Calculated properties

Within revTPSS, the neutral Hᵢ defect in rhombohedral Ge₇Si (space group R3m) (32-atom supercell, Si-rich conditions) (remark: doubtful: it includes the strain energy of another functional's geometry) is found to have an E_f of 1.21 eV.